DFT results

We ran LAK on r2SCAN geometries on a Zn atom (bonded to 4 O; 3.20 Å from the defect) at an O vacancy holding one H (charge +1; as H on metal; the missing O was bonded to 2 In and 1 Ga; nearest metals Ga at 1.8 Å, In at 2.0 Å, In at 2.4 Å, Zn at 3.2 Å and Zn at 3.3 Å) in amorphous InGaZnO4 generated with a cooling rate of 3 K/ps (remark: such values missed their lab check; a learned potential made the glass) and found that its quadrupole coupling C_Q of ⁶⁷Zn is 23.4 MHz.